## Ni (Fm-3m, cubic), isolated 0.2 nm thick (111) slab, 1 atomic layer, 300 K, current along [1-21]
RPBE on rescaled PBEsol geometries results
remark: not checked against measurements
ballistic-limit G/W (chemical potential shift Δμ = -0.2 eV): 6.43 G₀/nm
ballistic-limit G/W (chemical potential shift Δμ = -0.1 eV): 6.63 G₀/nm
ballistic-limit G/W (chemical potential shift Δμ = +0.1 eV): 6.57 G₀/nm
ballistic-limit G/W (chemical potential shift Δμ = +0.2 eV): 5.78 G₀/nm

## NTa (P-6m2, hexagonal), isolated 2.94 nm thick (11-20) slab, 20 atomic layers, 300 K, current along [0001]
RPBE on rescaled r²SCAN geometries results
remark: not checked against measurements
ballistic-limit G/W (chemical potential shift Δμ = -0.2 eV): 6.98 G₀/nm
ballistic-limit G/W (chemical potential shift Δμ = -0.1 eV): 6.70 G₀/nm
ballistic-limit G/W (chemical potential shift Δμ = +0.1 eV): 5.69 G₀/nm
ballistic-limit G/W (chemical potential shift Δμ = +0.2 eV): 6.41 G₀/nm

## AlOs (Pm-3m, cubic), isolated 1.05 nm thick (100) slab, 7 atomic layers, both faces Al-terminated, 300 K, current along [011]
RPBE on rescaled r²SCAN geometries results
remark: not checked against measurements
width-normalized ballistic conductance: 12.0 G₀/nm
ballistic conductance per unit cross-sectional area: 0.876 ×10¹⁵ S/m²
ballistic conductance per area normalized to the bulk value: 0.657
conductivity relative to bulk at the same constant relaxation time: 0.537

## Si2Zr (Cmcm, orthorhombic), isolated 1.19 nm thick (110) slab, 20 atomic layers, both faces Si-terminated and cut 0.37 Å above the next Si layer, 300 K, current along [001]
RPBE on rescaled r²SCAN geometries results
remark: not checked against measurements
ballistic-limit G/W (chemical potential shift Δμ = -0.2 eV): 4.77 G₀/nm
ballistic-limit G/W (chemical potential shift Δμ = -0.1 eV): 3.81 G₀/nm
ballistic-limit G/W (chemical potential shift Δμ = +0.1 eV): 4.37 G₀/nm
ballistic-limit G/W (chemical potential shift Δμ = +0.2 eV): 4.41 G₀/nm

## CW (P-6m2, hexagonal), isolated 1.28 nm thick (0001) slab, 9 atomic layers, both faces W-terminated, with 6.8 Cl atoms/nm² adsorbed in an ordered layer on the top face, 300 K, current along [11-20]
r2SCAN results
remark: not checked against measurements; the adsorbed atoms are so close that they probably repel and overlap
ballistic-limit G/W (chemical potential shift Δμ = -0.2 eV): 5.36 G₀/nm
ballistic-limit G/W (chemical potential shift Δμ = -0.1 eV): 5.28 G₀/nm
ballistic-limit G/W (chemical potential shift Δμ = +0.1 eV): 5.39 G₀/nm
ballistic-limit G/W (chemical potential shift Δμ = +0.2 eV): 5.62 G₀/nm

## Re (P63/mmc), free-standing 1.78 nm thick (0001) film, 8 atomic layers, 300 K, current along [1-100]
PBEsol on rescaled r²SCAN geometries results
remark: not checked against measurements
ballistic-limit G/W (chemical potential shift Δμ = -0.2 eV): 31.2 G₀/nm
ballistic-limit G/W (chemical potential shift Δμ = -0.1 eV): 27.7 G₀/nm
ballistic-limit G/W (chemical potential shift Δμ = +0.1 eV): 23.5 G₀/nm
ballistic-limit G/W (chemical potential shift Δμ = +0.2 eV): 24.2 G₀/nm

## Mo3Al (Pm-3n), free-standing 1.18 nm thick (100) film, 9 atomic layers, both faces Al/Mo-terminated, 300 K, current along the more conductive in-plane <100> axis
r2SCAN results
remark: not checked against measurements
ballistic-limit G/W (chemical potential shift Δμ = -0.2 eV): 10.4 G₀/nm
ballistic-limit G/W (chemical potential shift Δμ = -0.1 eV): 12.0 G₀/nm
ballistic-limit G/W (chemical potential shift Δμ = +0.1 eV): 12.2 G₀/nm
ballistic-limit G/W (chemical potential shift Δμ = +0.2 eV): 12.0 G₀/nm

## Al3Hf (I4/mmm, tetragonal), isolated 3.05 nm thick (112) slab, D022 structure, 13 atomic layers, 300 K, current along [1-10]
PBEsol on rescaled r²SCAN geometries results
remark: not checked against measurements
ballistic-limit G/W (chemical potential shift Δμ = -0.2 eV): 12.5 G₀/nm
ballistic-limit G/W (chemical potential shift Δμ = -0.1 eV): 11.9 G₀/nm
ballistic-limit G/W (chemical potential shift Δμ = +0.1 eV): 11.7 G₀/nm
ballistic-limit G/W (chemical potential shift Δμ = +0.2 eV): 10.6 G₀/nm

## Cu (Fm-3m, cubic), isolated 1.14 nm thick (110) slab, 9 atomic layers, with 5.5 O atoms/nm² adsorbed in an ordered layer on the top face, 300 K, current along [1-10]
PBEsol on rescaled r²SCAN geometries results
remark: not checked against measurements
width-normalized ballistic conductance: 9.78 G₀/nm
ballistic conductance per unit cross-sectional area: 0.668 ×10¹⁵ S/m²
ballistic conductance per area normalized to the bulk value: 0.564
conductivity relative to bulk at the same constant relaxation time: 0.388
ballistic conductance normalized to the clean-film value in the same crystallographic direction: 0.565

## Ta2Si (I4/mcm), free-standing 0.72 nm thick (100) film, 7 atomic layers, both faces Si-terminated, 300 K, current along [010]
PBEsol on rescaled r²SCAN geometries results
remark: not checked against measurements
ballistic-limit G/W (chemical potential shift Δμ = -0.2 eV): 3.96 G₀/nm
ballistic-limit G/W (chemical potential shift Δμ = -0.1 eV): 4.42 G₀/nm
ballistic-limit G/W (chemical potential shift Δμ = +0.1 eV): 4.23 G₀/nm
ballistic-limit G/W (chemical potential shift Δμ = +0.2 eV): 3.56 G₀/nm

## PdSi (Pnma, orthorhombic), isolated 1.23 nm thick (001) slab, 16 atomic layers, both faces Si-terminated and cut 0.73 Å above the next Pd layer, 300 K, current along [100]
PBEsol + non-self-consistent spin-orbit coupling on rescaled r²SCAN geometries results
remark: not checked against measurements
ballistic-limit G/W (chemical potential shift Δμ = -0.2 eV): 5.07 G₀/nm
ballistic-limit G/W (chemical potential shift Δμ = -0.1 eV): 5.10 G₀/nm
ballistic-limit G/W (chemical potential shift Δμ = +0.1 eV): 8.43 G₀/nm
ballistic-limit G/W (chemical potential shift Δμ = +0.2 eV): 8.48 G₀/nm

## Al2Sc (Fd-3m), free-standing 0.36 nm thick (110) film, 3 atomic layers, both faces Al-terminated, 300 K, current along [1-10]
RPBE on rescaled r²SCAN geometries results
remark: not checked against measurements
width-normalized ballistic conductance: 3.53 G₀/nm
ballistic conductance per unit cross-sectional area: 0.758 ×10¹⁵ S/m²
ballistic conductance per area normalized to the bulk value: 1.42
conductivity relative to bulk at the same constant relaxation time: 1.36
majority-spin fraction of the ballistic conductance: 53 %

## Os2Al3 (I4/mmm), free-standing 1.42 nm thick (001) film, 10 atomic layers, both faces Al-terminated and cut 1.26 Å above the next Os layer, 300 K, current along [110]
PBEsol + non-self-consistent spin-orbit coupling on rescaled r²SCAN geometries results
remark: not checked against measurements
width-normalized ballistic conductance: 9.10 G₀/nm
ballistic conductance per unit cross-sectional area: 0.498 ×10¹⁵ S/m²
ballistic conductance per area normalized to the bulk value: 0.898
conductivity relative to bulk at the same constant relaxation time: 1.24

## HfSi2 (Cmcm, orthorhombic), isolated 1.82 nm thick (001) slab, 10 atomic layers, 300 K, current along [100]
PBEsol + non-self-consistent spin-orbit coupling on rescaled r²SCAN geometries results
remark: not checked against measurements
width-normalized ballistic conductance: 5.83 G₀/nm
ballistic conductance per unit cross-sectional area: 0.250 ×10¹⁵ S/m²
ballistic conductance per area normalized to the bulk value: 0.677
conductivity relative to bulk at the same constant relaxation time: 0.465

## OsSi (Pm-3m, cubic), isolated 1.46 nm thick (110) slab, 7 atomic layers, 300 K, current along [001]
PBEsol on rescaled r²SCAN geometries results
remark: not checked against measurements
ballistic-limit G/W (chemical potential shift Δμ = -0.2 eV): 13.7 G₀/nm
ballistic-limit G/W (chemical potential shift Δμ = -0.1 eV): 12.6 G₀/nm
ballistic-limit G/W (chemical potential shift Δμ = +0.1 eV): 11.0 G₀/nm
ballistic-limit G/W (chemical potential shift Δμ = +0.2 eV): 10.6 G₀/nm

## W (Im-3m, cubic), isolated 1.12 nm thick (110) slab, 5 atomic layers, with 7 Cl atoms/nm² adsorbed in an ordered layer on the top face, 300 K, current along [1-1-1]
r2SCAN results
remark: not checked against measurements; the adsorbed atoms are so close that they probably repel and overlap
ballistic-limit G/W (chemical potential shift Δμ = -0.2 eV): 12.8 G₀/nm
ballistic-limit G/W (chemical potential shift Δμ = -0.1 eV): 13.1 G₀/nm
ballistic-limit G/W (chemical potential shift Δμ = +0.1 eV): 12.3 G₀/nm
ballistic-limit G/W (chemical potential shift Δμ = +0.2 eV): 13.4 G₀/nm

## Al3Sc (Pm-3m), free-standing 1.3 nm thick (110) film, 9 atomic layers, both faces Al-terminated, with 4.2 N atoms/nm² adsorbed in an ordered layer on the top face, 300 K, current along [1-10]
RPBE on rescaled r²SCAN geometries results
remark: not checked against measurements
width-normalized ballistic conductance: 5.12 G₀/nm
ballistic conductance per unit cross-sectional area: 0.302 ×10¹⁵ S/m²
ballistic conductance per area normalized to the bulk value: 0.537
conductivity relative to bulk at the same constant relaxation time: 0.250
ballistic conductance normalized to the clean-film value in the same crystallographic direction: 0.706

## Al3Ru2 (I4/mmm, tetragonal), isolated 0.22 nm thick (110) slab, 1 atomic layer, 300 K, current along [1-10]
RPBE on rescaled r²SCAN geometries results
remark: not checked against measurements
ballistic-limit G/W (chemical potential shift Δμ = -0.2 eV): 3.49 G₀/nm
ballistic-limit G/W (chemical potential shift Δμ = -0.1 eV): 3.77 G₀/nm
ballistic-limit G/W (chemical potential shift Δμ = +0.1 eV): 3.83 G₀/nm
ballistic-limit G/W (chemical potential shift Δμ = +0.2 eV): 3.62 G₀/nm

## Pt (Fm-3m), free-standing 1.13 nm thick (111) film, 5 atomic layers, with 7.5 F atoms/nm² adsorbed in an ordered layer on the top face, 300 K, current along [1-21]
r²SCAN on rescaled PBEsol geometries results
remark: not checked against measurements
ballistic-limit G/W (chemical potential shift Δμ = -0.2 eV): 22.5 G₀/nm
ballistic-limit G/W (chemical potential shift Δμ = -0.1 eV): 22.1 G₀/nm
ballistic-limit G/W (chemical potential shift Δμ = +0.1 eV): 18.5 G₀/nm
ballistic-limit G/W (chemical potential shift Δμ = +0.2 eV): 16.1 G₀/nm

## CoSi (P2_13, cubic), isolated 0.76 nm thick (111) slab, 12 atomic layers, unlike faces with the top one Co-terminated and cut 0.71 Å above the next Si layer, with 3 Cl atoms/nm² adsorbed in an ordered layer on the top face, 300 K, current along [1-21]
RPBE on rescaled r²SCAN geometries results
remark: not checked against measurements; functionals differ widely on its moments
width-normalized ballistic conductance: 2.49 G₀/nm
ballistic conductance per unit cross-sectional area: 0.250 ×10¹⁵ S/m²
ballistic conductance per area normalized to the bulk value: 3.28
conductivity relative to bulk at the same constant relaxation time: 2.42
majority-spin fraction of the ballistic conductance: 47 %
ballistic conductance normalized to the clean-film value in the same crystallographic direction: 0.939

## Au (Fm-3m, cubic), isolated 1.19 nm thick (111) slab, 5 atomic layers, with 6.8 N atoms/nm² adsorbed in an ordered layer on the top face, 300 K, current along [1-21]
PBEsol on rescaled r²SCAN geometries results
remark: not checked against measurements
ballistic-limit G/W (chemical potential shift Δμ = -0.2 eV): 9.82 G₀/nm
ballistic-limit G/W (chemical potential shift Δμ = -0.1 eV): 9.96 G₀/nm
ballistic-limit G/W (chemical potential shift Δμ = +0.1 eV): 8.81 G₀/nm
ballistic-limit G/W (chemical potential shift Δμ = +0.2 eV): 7.91 G₀/nm

## Co (P6_3/mmc, hexagonal), isolated 1.19 nm thick (0001) slab, 6 atomic layers, with 9.6 F atoms/nm² adsorbed in an ordered layer on the top face, 300 K, current along [11-20]
RPBE on rescaled PBEsol geometries results
remark: not checked against measurements
ballistic-limit G/W (chemical potential shift Δμ = -0.2 eV): 13.5 G₀/nm
ballistic-limit G/W (chemical potential shift Δμ = -0.1 eV): 12.6 G₀/nm
ballistic-limit G/W (chemical potential shift Δμ = +0.1 eV): 13.8 G₀/nm
ballistic-limit G/W (chemical potential shift Δμ = +0.2 eV): 15.2 G₀/nm

## NW2 (I4_1/amd, tetragonal), isolated 1.18 nm thick (001) slab, 18 atomic layers, both faces W-terminated and cut 0.14 Å above the next N layer, 300 K, current along the less conductive in-plane <100> axis
PBEsol + non-self-consistent spin-orbit coupling on rescaled r²SCAN geometries results
remark: not checked against measurements
width-normalized ballistic conductance: 7.97 G₀/nm
ballistic conductance per unit cross-sectional area: 0.526 ×10¹⁵ S/m²
ballistic conductance per area normalized to the bulk value: 0.591
conductivity relative to bulk at the same constant relaxation time: 0.382

## VSi2 (P6222), free-standing 1.05 nm thick (0001) film, 5 atomic layers, 300 K, current along [10-10]
r2SCAN results
remark: not checked against measurements; magnetic here, unlike the bulk, perhaps spuriously
width-normalized ballistic conductance: 3.94 G₀/nm
ballistic conductance per unit cross-sectional area: 0.290 ×10¹⁵ S/m²
ballistic conductance per area normalized to the bulk value: 0.720
conductivity relative to bulk at the same constant relaxation time: 0.945
majority-spin fraction of the ballistic conductance: 43 %